Computed values

1. Y2Cu2In (P4/mbm), (110) surface, ending in Cu over Y2Cu2: r2SCAN meta-GGA work function 4.12 eV
2. MnFe3Si4 (R3), (11-20) surface, ending in Si over MnSi: r2SCAN meta-GGA work function 4.94 eV
3. Fe3Co4Si (I4/mmm), (001) surface, ending in 2 Co over 2 Fe: r2SCAN meta-GGA work function 4.08 eV
4. orthorhombic Mn3Fe3Ga2 (010) (Pmmm, #47), outermost layer MnFeGa2, subsurface Mn2Fe2: r2SCAN meta-GGA work function 4.21 eV